compound & space group & case & method & average volume per atom [Å³/atom] \\
\hline
WMoS4 & Pm & +2.25% biaxial strain in the (001) plane & MACE-MPA-0+D3(BJ) (machine-learned potential) & 18.3 \\
InScO$_{3}$ & R32 & - & DFT-PBEsol & 12.2 \\